{"formula": "orthorhombic CdCoO2", "sg": "Pmmm, #47", "case": "at 4.5 GPa", "xc": "PBE", "longest distance from O to its first shell of neighbours [Å]": 2.270, "change in volume [%]": -2.870}